First-principles data

Calculations on NbS4 (#15) with r2SCAN+rVV10 shifted to the HSE06 gap yield an optical absorption coefficient for vertical transitions at a wavelength of 589 nm of 20 per μm.

Calculations on U2LiNa3Te6 (#12) with r2SCAN+rVV10 shifted to the HSE06 gap yield an optical absorption coefficient for vertical transitions at a wavelength of 589 nm of 14 per μm.